We ran DD-PBE0 on HSE06 geometries on Tc on Ti's site in tetragonal SrTiO3 in I4/mcm (charge +1, spin 1, about C1 symmetry, nucleus: O with 1 Tc at 1.97 Å, 1 Ti at 1.99 Å and 2 Sr at 2.69 to 2.70 Å, 1.97 Å from the atom with the most spin) (remark: some of the distortion may be the host's own) and found that its ¹⁷O Fermi contact term is -1.12 MHz, its anisotropic ¹⁷O hyperfine coupling constant b (A∥ = a + 2b) is 4.35 MHz, its ¹⁷O quadrupole coupling constant is -3.45 MHz and its spin density integrated over the atom's Voronoi cell is 0.111 electrons.
When a complex of a substitutional N impurity at the O site and a substitutional N impurity at the O site (NO–NO) in IGZO in P2/m (Ga and Zn ordered in rows, charge +1, spin 1/2, on the O site with 2 Ga and 2 Zn at a mean 1.99 Å and the O site with 2 Ga and 2 Zn at a mean 1.99 Å, about C2h symmetry, nucleus: O with 1 Zn at 2.01 Å and 3 In at 2.17 to 2.20 Å, 3.44 Å from the atom with the most spin, mean of 4 alike) is calculated with HSE, the ¹⁷O Fermi contact term is -2.06 MHz, the anisotropic ¹⁷O hyperfine coupling constant b (A∥ = a + 2b) is -0.79 MHz, the ¹⁷O quadrupole coupling constant is -1.10 MHz, the EFG asymmetry parameter η is 0.23, the spin density integrated over the atom's Voronoi cell is 0.004 electrons and the site-projected net spin of p character (PAW sphere) is 0.003 electrons.
When a complex of a substitutional Sr impurity at the Hf site and a substitutional W impurity at the Hf site (SrHf–WHf) in ordered Hf0.5Zr0.5O2 in Pc (polar orthorhombic phase, Hf and Zr in alternate (001) planes, charge +1, spin 1/2, about C1 symmetry, nucleus: O with 2 Hf at 2.02 to 2.15 Å and 1 Zr at 2.16 Å, 4.56 Å from the atom with the most spin) is calculated with PBEsol on HSE06 geometries (remark: this charge is never the stable one), the ¹⁷O Fermi contact term is -2.55 MHz, the anisotropic ¹⁷O hyperfine coupling constant b (A∥ = a + 2b) is -5.86 MHz, the ¹⁷O quadrupole coupling constant is 1.12 MHz and the spin density integrated over the atom's Voronoi cell is 0.037 electrons.
We ran r2SCAN on HSE06 geometries on a complex of a substitutional Cu impurity at the Zn site and a substitutional S impurity at the O site (CuZn–SO) in zinc oxide (charge +2, spin 1/2, about C1 symmetry, nucleus: O with 1 Cu at 1.82 Å and 3 Zn at 1.97 to 2.03 Å, 1.82 Å from the atom with the most spin, mean of 2 alike) (remark: in a test radical the isotropic part was over 25% off the all-electron value) and found that its ¹⁷O Fermi contact term is -19.5 MHz and its anisotropic ¹⁷O hyperfine coupling constant b (A∥ = a + 2b) is -16.0 MHz.
When a substitutional Os impurity at the Zr site (OsZr) in monoclinic zirconia (charge +3, spin 1/2, about C1 symmetry, nucleus: O with 1 Os at 1.84 Å and 2 Zr at 2.33 to 2.34 Å, 1.84 Å from the atom with the most spin) is calculated with r2SCAN on HSE06 geometries (remark: in a test radical the isotropic part was over 25% off the all-electron value), the ¹⁷O Fermi contact term is -10.5 MHz and the anisotropic ¹⁷O hyperfine coupling constant b (A∥ = a + 2b) is -16.5 MHz.
When a complex of a substitutional Ca impurity at the Hf site and a substitutional N impurity at the O site (CaHf–NO) in baddeleyite-type hafnium oxide (charge -2, spin 1/2, on the O site with 4 Hf at a mean 2.20 Å, about C1 symmetry, nucleus: O with 3 Hf at 2.11 to 2.16 Å and 1 Ca at 2.28 Å, 2.76 Å from the atom with the most spin) is calculated with DD-PBE0 on HSE06 geometries, the ¹⁷O Fermi contact term is -9.03 MHz, the anisotropic ¹⁷O hyperfine coupling constant b (A∥ = a + 2b) is -3.86 MHz, the ¹⁷O quadrupole coupling constant is 1.62 MHz and the spin density integrated over the atom's Voronoi cell is 0.021 electrons.
When a substitutional Os impurity at the Al site (OsAl) in α-alumina (charge +3, spin 1, about C1 symmetry, nucleus: O with 1 Os at 1.83 Å and 3 Al at 1.93 to 2.17 Å, 1.83 Å from the atom with the most spin) is calculated with r2SCAN on HSE06 geometries (remark: in a test radical the isotropic part was over 25% off the all-electron value), the ¹⁷O Fermi contact term is -6.44 MHz and the anisotropic ¹⁷O hyperfine coupling constant b (A∥ = a + 2b) is -8.33 MHz.
When Zr on Si's site next to Zr on Si's site in alpha-quartz SiO2 in P3221 (charge -1, spin 1/2, about C1 symmetry, nucleus: O with 1 Si at 1.58 Å and 1 Zr at 1.97 Å, 3.69 Å from the atom with the most spin) is calculated with r2SCAN on HSE06 geometries (remark: a lower, rearranged state exists; in a test radical the isotropic part was over 25% off the all-electron value), the ¹⁷O Fermi contact term is -25.1 MHz and the anisotropic ¹⁷O hyperfine coupling constant b (A∥ = a + 2b) is -3.48 MHz.
When B on Si's site next to a vacancy of O in HfSiO4 in I41/amd (charge 0, spin 1/2, about Cs symmetry, nucleus: O with 1 Si at 1.63 Å and 2 Hf at 2.10 to 2.26 Å, 2.1 Å from the atom with the most spin) is calculated with DD-PBE0 on HSE06 geometries, the ¹⁷O Fermi contact term is -25.0 MHz, the anisotropic ¹⁷O hyperfine coupling constant b (A∥ = a + 2b) is -1.29 MHz, the ¹⁷O quadrupole coupling constant is -2.97 MHz and the spin density integrated over the atom's Voronoi cell is 0.012 electrons.
We ran PBEsol on HSE06 geometries on a substitutional As impurity at the Ge site (AsGe) in tetragonal germanium dioxide (charge 0, spin 1/2, about D2h symmetry, nucleus: O with 3 Ge at 1.88 to 1.89 Å, 4.35 Å from the atom with the most spin, mean of 2 alike) (remark: this charge is never the stable one) and found that its ¹⁷O Fermi contact term is -20.8 MHz, its anisotropic ¹⁷O hyperfine coupling constant b (A∥ = a + 2b) is -1.98 MHz, its ¹⁷O quadrupole coupling constant is 7.78 MHz and its spin density integrated over the atom's Voronoi cell is 0.013 electrons.
When a substitutional Co impurity at the Ti site (CoTi) in rutile titanium dioxide in P4_2/mnm (charge +2, spin 3/2, about Cs symmetry, nucleus: O with 3 Ti at 1.93 to 2.01 Å, 2.78 Å from the atom with the most spin) is calculated with HSE (remark: a lower, rearranged state exists), the ¹⁷O Fermi contact term is -3.14 MHz, the anisotropic ¹⁷O hyperfine coupling constant b (A∥ = a + 2b) is 1.25 MHz, the ¹⁷O quadrupole coupling constant is 1.97 MHz, the EFG asymmetry parameter η is 0.69, the spin density integrated over the atom's Voronoi cell is 0.039 electrons and the l = 0 projected spin population in the atom's PAW sphere is 0.001 electrons.
We ran DD-PBE0 on HSE06 geometries on a substitutional Sr impurity at the Ga site (SrGa) in beta-gallium oxide in C2/m (charge +1, spin 1, on the Ga site with 6 O at a mean 2.00 Å, about Cs symmetry, nucleus: O with 3 Ga at 1.87 to 2.08 Å, 2.36 Å from the atom with the most spin, mean of 2 alike) (remark: a lower, rearranged state exists) and found that its ¹⁷O Fermi contact term is -35.6 MHz, its anisotropic ¹⁷O hyperfine coupling constant b (A∥ = a + 2b) is -26.8 MHz and its spin density integrated over the atom's Voronoi cell is 0.326 electrons.